{"compound": "orthorhombic RhSi", "space_group": "#62", "system": "Ru dissolved, Δμ_i ≤ 0 and vacancy E_f ≥ 0 as the only bounds on the rich limits, no limits from other compounds", "method": "PBEsol on r2SCAN geometries", "remark": "not checked against measurements", "equilibrium interstitial diffusion activation energy Q in the Rh-rich limit, measured from its lowest-energy site [eV]": 4.00, "equilibrium interstitial diffusion activation energy Q in the Si-rich limit, measured from its lowest-energy site [eV]": 5.77}
{"compound": "Ta2N", "space_group": "P-31m", "system": "dissolved Cd, rich limits set by the pure elements or spontaneous vacancies, ignoring other compounds", "method": "r²SCAN", "remark": "not checked against measurements", "equilibrium interstitial diffusion activation energy Q in the Ta-rich limit, measured from its lowest-energy site [eV]": 7.02, "equilibrium interstitial diffusion activation energy Q in the N-rich limit, measured from its lowest-energy site [eV]": 8.57}
{"compound": "cubic Ni3Si", "space_group": "#221", "system": "Sn dissolved, Δμ_i ≤ 0 and vacancy E_f ≥ 0 as the only bounds on the rich limits, no limits from other compounds", "method": "optB86b-vdW on r2SCAN geometries", "remark": "not checked against measurements; a lower, disordered structure isn't counted; this route is in doubt", "equilibrium interstitial diffusion activation energy Q in the Ni-rich limit, measured from its lowest-energy site [eV]": 6.79, "equilibrium interstitial diffusion activation energy Q in the Si-rich limit, measured from its lowest-energy site [eV]": 5.22}
{"compound": "cubic RuSi", "space_group": "#221", "system": "Nb dissolved, Δμ_i ≤ 0 and vacancy E_f ≥ 0 as the only bounds on the rich limits, no limits from other compounds", "method": "RPBE on r2SCAN geometries", "remark": "not checked against measurements; this route is in doubt", "equilibrium interstitial diffusion activation energy Q in the Ru-rich limit, measured from its lowest-energy site [eV]": 8.01, "equilibrium interstitial diffusion activation energy Q in the Si-rich limit, measured from its lowest-energy site [eV]": 8.47}
{"compound": "hexagonal TaN", "space_group": "#187", "system": "Cd dissolved, Δμ_i ≤ 0 and vacancy E_f ≥ 0 as the only bounds on the rich limits, no limits from other compounds", "method": "optB86b-vdW on r2SCAN geometries", "remark": "not checked against measurements; a structure wasn't relaxed in its final electronic state; a lower, disordered structure isn't counted; this route is in doubt", "equilibrium interstitial diffusion activation energy Q in the Ta-rich limit, measured from its lowest-energy site [eV]": 11.91, "equilibrium interstitial diffusion activation energy Q in the N-rich limit, measured from its lowest-energy site [eV]": 14.57}
{"compound": "W", "space_group": "Pm-3n", "system": "dissolved Ni", "method": "r²SCAN", "remark": "this method missed its lab check", "Q_int (equilibrium, from the most stable site) [eV]": 4.80}